crystal, space group, system, method, remark, result
hexagonal BN, -, "(Mg_B + H_i) complex, at the measured lattice, charge +1, spin 1/2, about C1 symmetry, nucleus: B with 3 N at 1.44 to 1.45 Å, 1.44 Å from the atom with the most spin", HSE06, in a test radical the isotropic part was over 25% off the all-electron value, isotropic ¹¹B hyperfine coupling constant -13.6 MHz; ¹¹B anisotropic hyperfine constant b (A∥ = a + 2b) 4.92 MHz
GaN, -, "(B_Ga + Mg_Ga) complex, charge 0, spin 1/2, about C1 symmetry, nucleus: B with 3 N at 1.48 to 1.55 Å, part of the defect, 2.79 Å from the atom with the most spin", HSE06, in a test radical the isotropic part was over 25% off the all-electron value, isotropic ¹¹B hyperfine coupling constant -0.68 MHz; ¹¹B anisotropic hyperfine constant b (A∥ = a + 2b) 0.67 MHz
cubic diamond (C), -, "(B_C + Mg_C) complex, charge +1, spin 1, about C3v symmetry, nucleus: B with 3 C at 1.53 Å and 1 Mg at 1.87 Å, part of the defect, 3.26 Å from the atom with the most spin", HSE06, in a test radical the isotropic part was over 25% off the all-electron value, isotropic ¹¹B hyperfine coupling constant -6.04 MHz; ¹¹B anisotropic hyperfine constant b (A∥ = a + 2b) 0.19 MHz
4H-SiC, P63mc, "B on Si's site next to F on C's site, 4H polytype, charge +1, spin 1/2, on the hexagonal site of Si and the quasi-cubic site of C, about C1 symmetry, nucleus: B with 3 C at 1.63 to 1.64 Å, part of the defect, 3.68 Å from the atom with the most spin", DD-PBE0 on HSE06 geometries, this charge is never the stable one, isotropic ¹¹B hyperfine coupling constant 6.32 MHz; ¹¹B anisotropic hyperfine constant b (A∥ = a + 2b) 3.40 MHz; boron-11 quadrupole coupling constant (QCC) 3.98 MHz; spin-up minus spin-down electron count in the atom's Voronoi cell 0.051 electrons
wurtzite AlN, P63mc, "B on Al's site next to Y on Al's site, charge -1, spin 1/2, about Cs symmetry, nucleus: B with 3 N at 1.52 to 1.59 Å and 2 Al at 2.38 to 2.39 Å, part of the defect and with the most spin", r²SCAN on HSE06 geometries, in a test radical the isotropic part was over 25% off the all-electron value, isotropic ¹¹B hyperfine coupling constant 113 MHz; ¹¹B anisotropic hyperfine constant b (A∥ = a + 2b) 31.9 MHz